First-principles data

HSEsol run on Bi3Cl2O4Tl [P4/mmm] finished: heat of formation = -1.19 eV atom⁻¹
DFT (r2SCAN) run on H2Mg [Pbca] finished: heat of formation = -0.22 eV atom⁻¹; vs measured: H2Mg (P42/mnm): formation enthalpy -75 kJ/mol (298 K)
DFT (r2SCAN) run on SmNi4Sn2 [I4/mcm] finished: heat of formation = -0.40 eV atom⁻¹
r2SCAN+rVV10 run on cubic AuBiCa finished: heat of formation = -0.80 eV atom⁻¹
DFT (r2SCAN) run on HfMnNi6 [P63/mmc] finished: heat of formation = -0.27 eV atom⁻¹
r2SCAN+rVV10 run on ZrTiPd [P4/nmm] finished: heat of formation = -0.45 eV atom⁻¹
DFT (r2SCAN) run on Ge2NiPd [P21/m] finished: heat of formation = -0.33 eV atom⁻¹
DFT (r2SCAN) run on Ni21P6Sb2 [Fm-3m] finished: heat of formation = -0.38 eV atom⁻¹